Computed values

Calculations on Hf2N (dihafnium nitride) in I4_1/amd, tetragonal (+1.6% uniaxial deformation along [110]) with DFT (r2SCAN) yield an average Poisson strain of -0.511 %.
Calculations on Y2Cu2In in P4/mbm (+0.8% uniaxial strain along [110]) with DFT (r2SCAN) yield an average Poisson strain of -0.263 %.
With DFT (r2SCAN), we obtain for IrAlO4 in I4_1md, tetragonal (+1% uniaxial deformation along [110]) an average Poisson strain of -0.383 %.
With hybrid DFT (HSE06), we obtain for Hg2Mg3SSe4 in R3m, rhombohedral (+1.6% uniaxial deformation along [0001]) an average Poisson strain of -0.433 %.
Calculations on Ag12NiIn3 in P4/mmm, tetragonal (-1.2% uniaxial deformation along [001]) with DFT (r2SCAN) yield an average Poisson strain of 0.543 %.
Calculations on Cd3ZnS3Te in P3m1, trigonal (-1% uniaxial deformation along [11-20]) with DFT (r2SCAN) yield an average Poisson strain of 0.342 %.
With DFT-PBEsol, we obtain for beta-CuCNS in P6_3mc, hexagonal (-1.6% uniaxial deformation along [1-100]) an average Poisson strain of 0.504 %.
Calculations on RhCo3Al4 in P4/mmm, tetragonal (+0.75% uniaxial deformation along [001]) with DFT (r2SCAN) yield an average Poisson strain of -0.201 %.
Calculations on K2FeRuO6 in R3m, rhombohedral (-1% uniaxial deformation along [0001]) with DFT (r2SCAN) yield an average Poisson strain of 0.089 %.
With DFT (r2SCAN), we obtain for TiSiP in P4/nmm, tetragonal (+0.5% uniaxial deformation along [110]) an average Poisson strain of -0.068 %.
Calculations on Nb2CoCu in I4/mmm, tetragonal (-3% uniaxial deformation along [110]) with DFT (r2SCAN) yield an average Poisson strain of 0.828 %.
With DFT-PBEsol, we obtain for MnAl (manganese aluminum) in P4/mmm, tetragonal (-0.75% uniaxial deformation along [001]) an average Poisson strain of 0.263 %.